Simulation summary

[DFT (r2SCAN)] behierite (tantalum borate), gap: G0W0, wavelength: 589, thickness: 500: theoretical Kane energy parameter of the lowest vertical band-to-band transition = 0.10 eV
[DFT (r2SCAN)] LiSc2Au3 (P4/mmm): net spin moment = 0.00 μB/atom